According to LDA, BaNbIr6Si4 in P6/mmm, #191 (remark: doubtful) has a density of states within about 0.4 eV of the Fermi level of 0.613 states/eV per atom.